Calculated properties

- nitrogen vacancy near the Al2O3/Al0.25Ga0.75N(0001) interface, 4.0 Å into the Al0.25Ga0.75N from interface 1, the Ga face, (0001), of Al0.25Ga0.75N against Al2O3, at a site bonded to 2 Al + 2 Ga: DFT-r2SCAN (remark: one site in one model; one charge is only metastable; the same calculation in HSE06 missed its lab check) (0/-1) charge transition level above the VBM of Al0.25Ga0.75N 3.00 eV